Computed values

Formula & Space group & System & Functional & Remark & Result \\
\hline
amorphous In-Ga-Zn oxide (In:Ga:Zn = 2:2:1) & - & O atom (bonded to 1 In and 2 Ga at 1.86 to 2.09 Å), defect-free, quenched sample 3 & HSE06 on r²SCAN geometries & such values missed their lab check; a learned potential made the glass & quadrupole coupling C_Q of ¹⁷O 3.04 MHz \\
wurtzite-structure GaN with 25% of its cation sites occupied by In & - & σ = 0, single SQS configuration, Ga₃₆In₁₂N₄₈ & DFT-r2SCAN & the same calculation in r2SCAN+rVV10 missed its lab check & optical permittivity perpendicular to c 5.92; optical permittivity along c 6.10 \\
low-density amorphous structure of InGaZnO₄ at 4.75 grams per cubic centimetre & - & O atom (bonded to 3 In at 2.00 to 2.09 Å), pristine structure from quench run 5 & r²SCAN with semicore states & such values missed their lab check; a learned potential made the glass & quadrupole coupling C_Q of ¹⁷O 5.05 MHz \\
γ-Ni₃Mo & - & after r2SCAN structural relaxation, unit cell with a < c < b & DFT-HSE06 & - & ballistic conductance per area (across the (001) plane) 0.408 ×10¹⁵ S/m²; ballistic conductance per area (across the (100) plane) 0.408 ×10¹⁵ S/m²; ballistic conductance per area (across the (010) plane) 1.21 ×10¹⁵ S/m²; ballistic conductance per area (across the (110) plane) 0.813 ×10¹⁵ S/m²; ballistic conductance per area (across the (101) plane) 0.427 ×10¹⁵ S/m²; ballistic conductance per area (across the (011) plane) 0.839 ×10¹⁵ S/m² \\
the gas-phase reaction HN(CH3)2 → CH3NH + CH3 & - & - & r²SCAN+rVV10//PBE0-D3(BJ) & - & reaction enthalpy at 298 K 305.5 kJ/mol \\
gas-phase reaction AlCl2(OtBu) → AlCl(OtBu) + Cl & - & - & a collision-limit estimate on PBE0-D3(BJ) & not checked against measurements & log10 of an upper bound on the high-pressure rate constant in s⁻¹ (200 °C) -35.5; log10 of an upper bound on the high-pressure rate constant in s⁻¹ (300 °C) -26.3; log10 of an upper bound on the high-pressure rate constant in s⁻¹ (400 °C) -19.9 \\
anosovite-type tantalum(V) nitride & - & tungsten interstitial & DD-RSH-CAM & a lower state may be missing; spin-orbit coupling matters here, and is left out; less sure for a partly filled d or f shell; this method missed its lab check & transition level above valence band (+4/+2) 1.56 eV; transition level below conduction band (+4/+2) 0.74 eV \\
O vacancy with added S near the amorphous Al₂O₃/amorphous InGa₃Zn₂O₈ interface & - & 0.3 Å into the a-InGa₃Zn₂O₈ from interface 1 & DFT-HSE06 & one site in one model; the glass itself may hold the carrier; includes a wider rearrangement of the stack; an unsure charge correction; this method missed its lab check & transition level above valence band of amorphous InGa3Zn2O8 (+4/0) 1.96 eV \\
a-SiO₂ with F at an areal density of 4.1 × 10¹⁴ cm⁻² & - & etch step (*O)2SiF2 + H(g) → (*O)SiHF2 + *O• (H• breaking the Si-O back bond, from the Si side), initial bonds (Å) of one Si at the site: F 1.56, F 1.58, O 1.60, O 1.61, bond broken: 1.60 Å, cell area: 1.45 nm² & HSE06-D3(BJ)//r²SCAN+rVV10 & this method missed its lab check on barriers; a lower path may exist; one patch of a glass that a learned potential made; one site of one small amorphous model; semilocal DFT tends to lower or remove radicals' barriers; the surface is metastable, as it has a lower form & activation barrier (from the adsorbed state) 2.59 eV; transition-state energy (relative to the separated reactants) 2.58 eV; reverse barrier 0.63 eV; overall barrier (largest rise from any state to a later one) 2.59 eV \\
formation of NiH(tmeda)Cl and SiH₃SiH₂Cl from Ni(tmeda)Cl₂ and Si₂H₆ by gas-phase ligand exchange & - & tmeda: tetramethylethylenediamine & ωB97X-D3(BJ) & - & Si-Cl distance (new bond in the second product) 2.06 Å; Si-Cl Mayer bond order (new bond in the second product) 1.11; Hirshfeld charge on the Si at the reaction site in the second product 0.25 e \\
a single Co adatom on 4H-SiC(0001), with one H on each top Si atom & - & - & transition-state theory on HSE06//r²SCAN+rVV10 & the same calculation in r2SCAN+rVV10 missed its lab check on barriers; the prefactor is assumed, and may be tenfold off & rate per path of hopping in the easiest direction (25 °C) 51 s⁻¹; rate per path of hopping in the easiest direction (100 °C) 11000 s⁻¹; rate per path of hopping in the easiest direction (250 °C) 5.2e+06 s⁻¹; rate per path of hopping in the easiest direction (400 °C) 1.7e+08 s⁻¹ \\
CH₂CCHCCH on Mo(111) & - & - & RPBE//rev-vdW-DF2 & the same calculation in rev-vdW-DF2 missed its lab check & adsorption energy (negative if bound) -3.68 eV; formation energy (against CH4(g) and H2(g)) 5.97 eV \\
ditantalum nitride & P3̄m1 & randomly distributed substitutional Ti on Ta sites, defect-to-lattice-site ratio 12.1:100, corresponding to 18% of the tantalum positions & DFT-PBEsol & - & typical distance from Ti to the nearest Ti 2.97 Å; typical distance from Ti to the nearest N 2.09 Å; typical distance from Ti to the nearest Ta 2.96 Å; typical distance from N to the nearest N 3.02 Å; typical distance from N to the nearest Ta 2.15 Å; typical distance from Ta to the nearest Ta 2.93 Å \\
adlayer of Cp on Si-terminated hexagonal MoSi2(10-11) & - & slab area 1.07 × 10⁻¹⁴ cm² per cell & r²SCAN+rVV10//rev-vdW-DF2 & not checked against measurements; the surface itself rearranges & mean formation energy per adsorbate (4.7 per nm², against CH4(g) and H2(g)) 6.56 eV \\
hydroxylated monoclinic ZrO2(-111), with 4.5 bridging OH per nm² & - & tricarbonyl(trimethylenemethane)ruthenium adsorbed on a full inhibitor layer of 3-hexyne (bound by hexyne + H* → C6H11*; 3.0 per nm²), less one molecule per cell,, 1.33 nm² cell & optB88-vdW//r²SCAN+rVV10 & not checked against measurements; includes a rearrangement of the surface; the reference layer relaxed to a lower form & molecular adsorption energy (negative if bound) -0.76 eV \\
solid Si5H8Cl4 (SMILES Cl[SiH2][Si]([SiH2]Cl)([SiH2]Cl)[SiH2]Cl) & - & molecular crystal, SG I4̄, 1 f.u./primitive cell & rev-vdW-DF2 & - & density 1.684 g/cm³; lattice constant a 9.078 Å; lattice constant c 6.946 Å; lowest optical phonon wavenumber at Γ 55 cm-1 \\
amorphous In-Ga oxide (In:Ga = 3:1) & - & In atom (neighbours O at 2.11, 2.13, 2.24, 2.43, 2.63 and 2.63 Å; nearest metal Ga at 2.96 Å; 1.92 Å from the defect) with the most spin in its sphere at an O vacancy (charge +1; the missing O was bonded to 3 In and 1 Ga; nearest metals Ga at 1.7 Å, In at 1.9 Å, In at 2.4 Å, In at 3.2 Å and Ga at 3.4 Å) & HSE06 on r²SCAN geometries & not checked against measurements; a learned potential made the glass; it may ionize in a larger cell; this method's Ga and In couplings were 30 to 70% too small in two measured radicals; the isotropic part lacks core polarization; this form is never the stable one in HSE06 & isotropic ¹¹⁵In hyperfine coupling 3073 MHz; principal ¹¹⁵In hyperfine value (smallest in size) 3007 MHz; principal ¹¹⁵In hyperfine value (middle in size) 3009 MHz; principal ¹¹⁵In hyperfine value (largest in size) 3204 MHz \\
elementary step CH₃O* → CH₃* + O* on the Ni-terminated (100) surface of δ-Ni₂Si (axes b < a < c) & - & - & RPBE//rev-vdW-DF2 & - & activation barrier from the adsorbed reactant 1.42 eV \\
an isolated pair of neutral Sr and W atoms & - & lowest electronic state found, head-on collision, by centre-of-mass energy & scalar-relativistic PBE0 & not checked against measurements; lacks spin-orbit coupling, which matters here & distance of closest approach (at 1 eV) 2.255 Å; distance of closest approach (at 3 eV) 2.000 Å; distance of closest approach (at 10 eV) 1.707 Å; distance of closest approach (at 30 eV) 1.465 Å; distance of closest approach (at 100 eV) 1.184 Å \\
monoclinic (P21/c) ZrO2 with Y on 12.5% of the cation sites and Ta on 12.5% of the cation sites & - & stress-free, one quasi-random Zr24Y4Ta4O64 cell & HSE06 on r²SCAN+rVV10 geometries & not checked against measurements & energy relative to the polar Pca21 phase -42.6 meV per formula unit \\
tantalum nitride & P6̄m2 & WC-type crystal, [101̄1] tensile test, cell otherwise free to relax & RPBE & - & true tensile stress (at 12.5% tensile strain) 32.8 GPa; true tensile stress (at 13.8% tensile strain) 31.5 GPa; true tensile stress (at 15% tensile strain) 30.5 GPa \\
the reaction cyclo[CH2CH2CH2CH2CH]* → cyclo[CH2CH2CH2CHCH]* + H* on Co/Si-terminated CoSi2(110) & - & - & optB88-vdW//rev-vdW-DF2 & the same calculation in rev-vdW-DF2 missed its lab check & activation barrier from the adsorbed reactant 0.78 eV \\
antiparallel bilayer of boron phosphide on WS2 in AbA Cb stacking & - & stacking order: bottom → top, anions: uppercase, in-plane lattices: strained to match & HSE06 on r²SCAN+rVV10 geometries & not checked against measurements & computed band gap 1.29 eV \\
CH₃CH* → CH₃C* + H* step on the Si-terminated RhSi(011) slab (MnP prototype, axes b < a < c) & - & - & rev-vdW-DF2 & - & C-H distance in the transition state (breaking bond) 1.69 Å; magnitude of the transition state's imaginary frequency (rigid slab) 750 cm-1; net Bader charge on the adsorbate in the transition state -0.84 e; zero-point correction to the forward barrier -0.15 eV \\